Simulation summary

Crystal & Case & Method & Remark & Isotropic component of the aluminum-27 hyperfine interaction [MHz] & ²⁷Al anisotropic hyperfine constant b (A∥ = a + 2b) [MHz] \\
\hline
α-Al₂O₃ & Mo on the Al site, charge +1, spin 1, about C1 symmetry, nucleus: Al with 6 O at 1.85 to 1.97 Å, 3.28 Å from the atom with the most spin & r2SCAN on HSE06 geometries & the isotropic part lacks core polarization & 10.6 & 1.00 \\